* AlCoNiAg [Pmmm]: r2SCAN calculated band gap 0.00 eV
* AuSnSb [Pbca], (001) surface, 6.6 Å film: PBEsol calculated band gap 0.00 eV
* BiAlO3 (0 0 1) surface [Pcca], thickness t = 4.9 Å: PBEsol calculated band gap 2.23 eV
* PdAgSn2, (11-20)-oriented slab, t ≈ 10 Å, outermost Sn atoms replaced with Ga: HSE06 calculated band gap 0.00 eV
* Cu2PtNiAl4 [P4/mmm]: r2SCAN calculated band gap 0.00 eV
* Pd8CdGa3 [P1]: HSE06 calculated band gap 0.00 eV
* TaMo3 (1 1 0) surface [Fm-3m], thickness t = 11.2 Å: PBEsol calculated band gap 0.00 eV
* BaMg2AgZn (1 0 0) surface [I4mm], thickness t = 4.6 Å: PBEsol calculated band gap 0.00 eV